Task: estimate the r2SCAN meta-GGA result for a monoclinic Nb2Zr2C3(001) slab in C2/m, no. 12 (10.7-Å-thick slab).
Answer: electronic density of states near the Fermi level (within about 0.2 eV) 0.575 states/eV per atom

Task: estimate the HSEsol result for tetragonal InPdTiZr in P4mm, no. 99.
Answer: electronic density of states near the Fermi level (within about 0.2 eV) 0.709 states/eV per atom and ⟨vF⟩ 3.612 10⁵ m/s

Q: What does MGGAC give for an orthorhombic SnAg2Pd3(010) slab in Cmmm, no. 65 (12.3-Å-thick slab)?
A: The electronic density of states near the Fermi level (within about 0.2 eV) is 0.256 states/eV per atom.

Q: What does DFT (PBEsol) give for the (10-10) surface of Rh2Pd7 in P-31m (4.1 Å film)?
A: The electronic density of states near the Fermi level (within about 0.2 eV) is 2.404 states/eV per atom.

Task: estimate the r2SCAN+rVV10 result for a trigonal NiPd2Sb6(10-10) slab in P-31m, no. 162 (11.4-Å-thick slab).
Answer: electronic density of states near the Fermi level (within about 0.2 eV) 0.530 states/eV per atom

Task: estimate the r2SCAN meta-GGA result for a monoclinic SnAgAu4(100) slab in C2/m, no. 12 (9.6-Å-thick slab) (remark: doubtful).
Answer: electronic density of states near the Fermi level (within about 0.2 eV) 0.283 states/eV per atom

Task: estimate the r2SCAN meta-GGA result for a tetragonal RuCr2V3(110) slab in P4/mmm, no. 123 (4.1-Å-thick slab).
Answer: electronic density of states near the Fermi level (within about 0.2 eV) 1.484 states/eV per atom

Q: What does SOGGA give for a tetragonal AlRu2Sc3(110) slab in P4/mmm, no. 123 (6.9-Å-thick slab)?
A: The electronic density of states near the Fermi level (within about 0.2 eV) is 0.852 states/eV per atom.

Task: estimate the DFT (PBEsol) result for the (110) surface of La2ZnIn in P4/mmm (10.6 Å film) (remark: doubtful: the cells may differ in a second way, such as a distortion that only some of them made, so their differences needn't come from the stated change).
Answer: electronic density of states near the Fermi level (within about 0.2 eV) 0.886 states/eV per atom

Task: estimate the r2SCAN meta-GGA result for a thin (001)-oriented layer of Sn6Co4Ca (approximately 9 Å thick, indexed in the unit cell of the ordered structure).
Answer: electronic density of states near the Fermi level (within about 0.2 eV) 0.414 states/eV per atom

Task: estimate the r2SCAN meta-GGA result for a tetragonal PtIr8(100) slab in I4/mmm, no. 139 (8.1-Å-thick slab).
Answer: electronic density of states near the Fermi level (within about 0.2 eV) 1.161 states/eV per atom

Task: estimate the TM result for a thin (100)-oriented layer of CuIr2Nb (t_film ≈ 8 Å, surface ∥ parent {110}_tet, Zn replacing the outermost Cu).
Answer: electronic density of states near the Fermi level (within about 0.2 eV) 0.918 states/eV per atom

Task: estimate the BEEF-vdW result for a tetragonal PtZr2Ge2(100) slab in P4/mbm, no. 127 (9.8-Å-thick slab).
Answer: electronic density of states near the Fermi level (within about 0.2 eV) 0.670 states/eV per atom

Task: estimate the r2SCAN meta-GGA result for SrAu2Sn2 in P4/nmm (remark: doubtful).
Answer: electronic density of states near the Fermi level (within about 0.2 eV) 0.417 states/eV per atom

Q: What does BEEF-vdW give for the (10-10) surface of Mg3La3PdIn2 in P-62m (19.8 Å film)?
A: The electronic density of states near the Fermi level (within about 0.2 eV) is 1.120 states/eV per atom.

Task: estimate the r2SCAN+D3(BJ) result for a two-dimensional crystal of orthorhombic MoTaS3Se in Pmc21, no. 26 (1-layer-thick film).
Answer: electronic density of states near the Fermi level (within about 0.2 eV) 0.369 states/eV per atom

Task: estimate the r2SCAN meta-GGA result for a (110) film of Sr2CaMg3 (about 9 Å thick (on the ordered crystal's own axes), with Ba for the outermost Ca).
Answer: electronic density of states near the Fermi level (within about 0.2 eV) 1.042 states/eV per atom

Task: estimate the mBEEF result for the (0001) surface of Pd2Sn3 in P63/mmc (6.5 Å film).
Answer: electronic density of states near the Fermi level (within about 0.2 eV) 0.484 states/eV per atom

Q: What does HSE06 hybrid DFT give for a tetragonal Al2Co3Si(110) slab in P4/mmm, no. 123 (7.9-Å-thick slab)?
A: The electronic density of states near the Fermi level (within about 0.2 eV) is 0.245 states/eV per atom, the DOS spin polarization near EF is 38.59 % and the maximum site-projected spin moment is 1.731 Bohr magnetons.

Task: estimate the HSEsol result for the (10-10) surface of Zr2VCo3 in P63/mmc (13.0 Å film).
Answer: electronic density of states near the Fermi level (within about 0.2 eV) 0.607 states/eV per atom

Q: What does OFR2 give for trigonal AgAu in P-3m1, no. 164?
A: The electronic density of states near the Fermi level (within about 0.2 eV) is 0.284 states/eV per atom and the ⟨vF⟩ is 12.81 10⁵ m/s.

Task: estimate the DFT-LDA result for a two-dimensional crystal of rhombohedral Bi2InSe4 in R-3m, no. 166 (thickness of 2 layers).
Answer: electronic density of states near the Fermi level (within about 0.2 eV) 0.622 states/eV per atom

Task: estimate the DFT (PBEsol) result for a rhombohedral Rh4Zr3Mg(11-20) slab in R-3m, no. 166 (9.1-Å-thick slab).
Answer: electronic density of states near the Fermi level (within about 0.2 eV) 0.604 states/eV per atom

Q: What does N12 give for a hexagonal PtLaAs(11-20) slab in P-6m2, no. 187 (6.5-Å-thick slab)?
A: The electronic density of states near the Fermi level (within about 0.2 eV) is 0.456 states/eV per atom.

Task: estimate the r2SCAN+rVV10 result for the (010) surface of Ni3Sn2Sb2 in Cm (4.0 Å film).
Answer: electronic density of states near the Fermi level (within about 0.2 eV) 0.541 states/eV per atom

Task: estimate the rev-vdW-DF2 result for an orthorhombic Rh2Ti(010) slab in Cmmm, no. 65 (11.8-Å-thick slab).
Answer: electronic density of states near the Fermi level (within about 0.2 eV) 0.869 states/eV per atom

Task: estimate the DFT (PBEsol) result for the (110) surface of Ta5WMo4 in P4/mmm (9.0 Å film) (remark: doubtful).
Answer: electronic density of states near the Fermi level (within about 0.2 eV) 0.765 states/eV per atom

Q: What does r2SCAN+SOC give for an orthorhombic Au5Pd4(001) slab in Immm, no. 71 (11.9-Å-thick slab)?
A: The electronic density of states near the Fermi level (within about 0.2 eV) is 0.617 states/eV per atom.

Q: What does DFT-LDA give for a rhombohedral Fe2O3(0001) slab in R-3c, no. 167 (6.6-Å-thick slab)?
A: The electronic density of states near the Fermi level (within about 0.2 eV) is 0.865 states/eV per atom, the DOS spin polarization near EF is -95.83 % and the maximum site-projected spin moment is 2.947 Bohr magnetons.

Task: estimate the r2SCAN meta-GGA result for the (11-20) surface of Ta4Al2CN in P-3m1 (7.5 Å film).
Answer: electronic density of states near the Fermi level (within about 0.2 eV) 0.555 states/eV per atom

Q: What does r2SCAN meta-GGA give for a trigonal Ga2Ir2ScMg(11-20) slab in P-3m1, no. 164 (4.3-Å-thick slab) (remark: doubtful)?
A: The electronic density of states near the Fermi level (within about 0.2 eV) is 0.480 states/eV per atom.

Task: estimate the r2SCAN+D3(BJ)-ATM+SOC result for an orthorhombic Sc3Se(001) slab in Cmcm, no. 63 (8.5-Å-thick slab).
Answer: electronic density of states near the Fermi level (within about 0.2 eV) 1.128 states/eV per atom